Calculated properties

## Zn6Se5Te in P-3m1, no. 164
r²SCAN results
mean atomic volume: 20 Å³ per atom

## Zr3Ga4 in Immm
MACE-MPA-0 (machine-learned potential) results
mean atomic volume: 19 Å³ per atom

## hexagonal Pm2O3
PBEsol results
mean atomic volume: 15 Å³ per atom

## La2CuAu3Sn4 in P-4m2, +0.8% biaxial strain in the (110) plane
r²SCAN results
mean atomic volume: 24 Å³ per atom